Task: estimate the DD-RSH-CAM result for the point defect B_Y in YAl₃N₄ [Cm] (ordered alloy) (remark: a charge may not be stable).
Answer: transition level above valence band (+2/+1) 1.43 eV, transition level below conduction band (+2/+1) 2.83 eV, transition level above valence band (+1/0) 1.54 eV and transition level below conduction band (+1/0) 2.73 eV